DFT results

formula	symmetry	case	functional	energy relative to the P1 order with 58% unlike pairs [meV/atom]
triclinic Mg5 Se6 Te2 Zn3	P1, no. 1	P1-type order, 50% pairs of dissimilar atoms	PET-MAD-S 1.6+D3(BJ) (machine-learned potential)	12.93